Calculated properties

## orthorhombic CaAuSn (Imm2, orthorhombic)
PBEsol + SOC results
ħω_p,a: 3.4 eV
plasma energy ħω_p in the b direction: 3.7 eV
c-axis plasma frequency: 3.2 eV

## orthorhombic Ca2NbO3N (Cmc2_1, orthorhombic)
DFT (r2SCAN) results
remark: signs depend on the cell's orientation
SHG coefficient d33: -21.4 pm/V
SHG coefficient d31: -3.93 pm/V
SHG coefficient d32: 1.99 pm/V

## monoclinic Ca4Hf4O11 (Pm, monoclinic)
HSE06 + SOC results
intrinsic carrier conc. (T = 900 K): 7.8e+15 cm^-3

## triclinic LuMoO4Cl (P-1, triclinic), holes
HSE06 + SOC results
thermoelectric power at 600 K and a carrier density of 1e+18 cm⁻³: 750 uV/K
thermoelectric power at 600 K and a carrier density of 1e+19 cm⁻³: 552 uV/K
thermoelectric power at 600 K and a carrier density of 1e+20 cm⁻³: 352 uV/K
thermoelectric power at 600 K and a carrier density of 1e+21 cm⁻³: 145 uV/K

## praseodymium stannate pyrochlore, T = 600 K
DFT (r2SCAN) results
median mean free path of heat-carrying phonons: 46 nm
v_median of heat-carrying phonons: 3.4 km/s
median relaxation time of heat-carrying phonons: 9.9 ps

## Na14Cd2O9 (P-3)
DFT (r2SCAN) results
remark: without LO-TO splitting
highest-frequency Γ mode without LO–TO splitting: 492 cm-1

## tetragonal PrOs2Si2 (I4/mmm, tetragonal)
DFT (r2SCAN) results
plasma frequency: 4.7 eV
root mean square electron velocity on the Fermi surface: 0.56 ×10⁶ m/s
ħω_ln: 18 meV
root-mean-square phonon energy ħω_2 weighted by electron–phonon coupling: 25 meV
product λ⟨ω²⟩ of electron-phonon coupling strength and mean-square phonon energy: 180 meV²
λ-weighted median phonon energy: 16 meV

## rhombohedral Bi6GeSe10 (R-3m, rhombohedral)
r²SCAN + SOC results
remark: The undoped crystal's own electrons and holes change the coefficient by 10 μV/K or more up to 10¹⁸ per cm³ at 300 K, up to 10¹⁹ at 600 K and up to 10²⁰ at 900 K, and the second set's often at heavier doping and lower temperature too. Those values, of which some even have their sign reversed, hang on the gap, and on giving electrons and holes the same relaxation time. r2SCAN usually makes a gap too narrow. HSE06 gives these bands a gap of 0.18 eV
intrinsic carrier conc. (T = 300 K): 3.3e+17 cm^-3
intrinsic carrier conc. (T = 600 K): 4.2e+18 cm^-3
intrinsic carrier conc. (T = 900 K): 1.8e+19 cm^-3

## monoclinic Sr5Ga6O14 (P2_1/c, monoclinic), holes
r²SCAN + SOC results
remark: The holes are so heavy that they may hop rather than move in bands, which the calculation assumes
maximum PF/τ at 300 K: 3.6 ×10¹⁰ W/(m K² s)
maximum PF/τ at 600 K: 3.3 ×10¹⁰ W/(m K² s)
maximum PF/τ at 900 K: 3.4 ×10¹⁰ W/(m K² s)

## trigonal Cu2Al3 (P-3m1, trigonal), T = 300 K
DFT (r2SCAN) results
cubic force at classical thermal amplitudes (% of harmonic): 19
percentage contribution of four-phonon processes to the scattering of heat-carrying phonons: 8
coherences' conductivity κ_C as a percentage of total lattice thermal conductivity: 3

## orthorhombic Ag2HgGeO4 (Fmm2, orthorhombic)
DFT (r2SCAN) results
density of states at the Fermi energy including spin-orbit interaction: 0.04 per eV per atom

## hexagonal YPdIn (P-62m, hexagonal)
DFT (r2SCAN) results
relative change in cell parameter a (%) for a relative volume change of 1%: 0.28
linear strain along c (%) per 1% increase in volume: 0.43